First-principles data

| Formula | Space group | Case | Method | Remark | Result |
|---|---|---|---|---|---|
| GeI2 (germanium diiodide) | P6_3mc, no. 186 | ultrathin sheet, 4 layers | rev-vdW-DF2 | - | effective mass of electrons 0.24 m_e |
| As5 Bi2 Sb1 Te6 | Pm, no. 6 | - | r²SCAN | - | mean interatomic distance between bismuth and its 3 nearest neighbouring atoms 2.951 angstrom; mean interatomic distance between antimony and its 3 nearest neighbouring atoms 2.745 angstrom |
| AlB2-type niobium diboride | - | La replacing Nb (La_Nb), 1 in 8 | vdW-DF3-opt1 | doubtful: it includes the strain energy of another functional's geometry | ΔE_sub 3.2 eV |
| alpha-V2O5 | Pmmn | - | PBEsol+DMFT | - | largest paramagnetic-state d-shell local moment at long times 0.054 Bohr magnetons; max. d-shell μ_inst 1.462 Bohr magnetons |
| Co2 Si4 Zr3 | C2/m, no. 12 | Mo replacing Zr (Mo_Zr) (13-fold site), 1 in 9 | vdW-DF2 | - | N(E) within ~0.4 eV of E_F 0.661 states/eV per atom |
| Mg1 Zr1 | P4/nmm, no. 129 | - | r²SCAN | - | N(E) within ~0.2 eV of E_F 0.692 states/eV per atom; average electron speed at the Fermi level 3.777 10⁵ m/s |
| Ga8 Rh1 Se7 | Pm, no. 6 | middle pair | WC | doubtful: it includes the strain energy of another functional's geometry | pair interaction energy E_int (negative values indicate attraction) -0.105 eV |
| tetragonal cerium niobate | - | (001) surface plane, 5.6 Å film | PBEsol+SOC | - | N(E) within ~0.2 eV of E_F 1.359 states/eV per atom; maximum site-projected spin moment 0.862 Bohr magnetons; largest orbital moment magnitude on any atom 0.837 Bohr magnetons |